Calculated properties

Q: What does MACE-MPA-0 (machine-learned potential) give for Ge11C (P3m1)?
A: The lowest optical phonon frequency at Γ (imaginary shown as negative) is 39.28 1/cm.

Task: estimate the HSE result for Al2LaSi2 (P-3m1) ((0001)-plane biaxial strain: +3%, cell clamped out of plane).
Answer: lowest optical phonon frequency at Γ (imaginary shown as negative) 129.6 1/cm

Q: What does HSE give for TiAl3-type Ga3Nb (+1.6% strain applied along the [001] axis)?
A: The lowest optical phonon frequency at Γ (imaginary shown as negative) is 88.10 1/cm.

Q: What does r²SCAN give for In5As2Sb3 (Imm2)?
A: The lowest optical phonon frequency at Γ (imaginary shown as negative) is 38.08 1/cm.

Q: What does PET-OMat-S (machine-learned potential) give for NiAlAs (F-43m) (on the lattice of NiAlP)?
A: The lowest optical phonon frequency at Γ (imaginary shown as negative) is 246.7 1/cm.

Task: estimate the r²SCAN+D4 result for Cu2LuLaO2Se2 (P4mm) (-2% isotropic strain within the (100) plane).
Answer: lowest optical phonon frequency at Γ (imaginary shown as negative) 55.44 1/cm, ⟨ε∞⟩ 7.403 and zero-frequency electronic refractive index (directional average) 2.721

Task: estimate the PET-OMat-S (machine-learned potential) result for AlTiO3 (R-3).
Answer: lowest optical phonon frequency at Γ (imaginary shown as negative) 181.4 1/cm

Q: What does r²SCAN give for Al6NP5 (Pmm2)?
A: The lowest optical phonon frequency at Γ (imaginary shown as negative) is 102.2 1/cm, the κl,avg (300 K) is 23.08 W m-1 K-1 and the Tr(κL)/3 at room temperature with zero isotopic mass variance is 23.08 W m-1 K-1.

Q: What does GGA-PBEsol give for RuLuNaH6 (F-43m)?
A: The lowest optical phonon frequency at Γ (imaginary shown as negative) is 142.9 1/cm, the ⟨ε∞⟩ is 5.622, the zero-frequency electronic refractive index (directional average) is 2.371 and the double refraction (ne − no) is 0.000.

Q: What does GGA-PBEsol give for calcium indium oxide (Cmcm) ((100)-plane biaxial strain: +1.5%, cell clamped out of plane)?
A: The lowest optical phonon frequency at Γ (imaginary shown as negative) is 49.04 1/cm.

Q: What does SevenNet-0+D3(BJ) (machine-learned potential) give for beryllium sulphide (P-3m1) (-2% isotropic strain within the (0001) plane)?
A: The lowest optical phonon frequency at Γ (imaginary shown as negative) is 166.9 1/cm.

Task: estimate the SevenNet-0 (machine-learned potential) result for VNb2Si2 (P4/mbm).
Answer: lowest optical phonon frequency at Γ (imaginary shown as negative) 53.35 1/cm

Task: estimate the r²SCAN+rVV10 result for HfPt2Se4Te2 (P-3m1).
Answer: lowest optical phonon frequency at Γ (imaginary shown as negative) 19.76 1/cm

Task: estimate the SG4 result for ordered HgSe0.75Te0.25 (R3m).
Answer: lowest optical phonon frequency at Γ (imaginary shown as negative) 17.02 1/cm

Task: estimate the GGA-PBEsol result for SnZn2Te4 (I-4).
Answer: lowest optical phonon frequency at Γ (imaginary shown as negative) 49.46 1/cm

Task: estimate the MACE-MPA-0 (machine-learned potential) result for Ga2Pt2LaSr (P-3m1).
Answer: lowest optical phonon frequency at Γ (imaginary shown as negative) 52.48 1/cm